DFT results

Al monomer on Co(0001) by RPBE → distance to the nearest Co atom (at its lowest site) 2.42 Å, height above the clean surface's outermost atom (at its lowest site) 1.93 Å, Bader charge (at its lowest site) 0.82 e, magnitude of its Hirshfeld spin moment (at its lowest site) 0.06 μB, energy in the hcp hollow less that in the fcc hollow 0.028 eV